SCAN predicts that a W dopant on a Ti site in TiV₂ in Fd3̄m (1 in 8) has an average DOS within approximately ±0.4 eV of the Fermi level of 1.954 states/eV per atom.